DFT results

## K2Hf3OF12 (R-3m, no. 166), calculated at 300 K
r2SCAN results
median phonon mean free path for heat conduction: 18 nm
median vg of heat-carrying phonons: 2.3 km s⁻¹
median phonon lifetime (heat-carrying modes): 6.2 ps

## RuP3 (P-1), at 300 K
r2SCAN results
median phonon mean free path for heat conduction: 150 nm
median vg of heat-carrying phonons: 4.4 km s⁻¹
median phonon lifetime (heat-carrying modes): 31 ps